Simulation summary

SrCaRh2O2 (space group P-4m2), 1 + 1 superlattice | PBEsol | ΔHf: -1.29 eV atom⁻¹
ZrTaNbMoS8 (space group Pm), 2 + 2 superlattice | r2SCAN+D3(BJ) | volumetric mass density: 5.020 g/cm3 | avg. NN distance rNN: 2.455 angstrom | lattice parameter a: 5.814 angstrom | b: 3.344 angstrom | cell parameter along the c axis: 24.41 angstrom | lattice parameter β (conventional cell): 90.11 deg
K6OS2 (space group P-3m1) | PBEsol | strong-absorption onset (α = 10 μm⁻¹): 3.137 eV | R at 589 nm: 14.13 % | real refractive index (589 nm): 2.197 | extinction coefficient at 589 nm: 0.117 | real refractive index (193 nm): 1.231 | extinction coefficient at 193 nm: 1.245
NiPtCu6 intermetallic (space group I4mm), 1/1 superlattice | LAK | density of states within about 0.4 eV of the Fermi energy: 0.370 states/eV per atom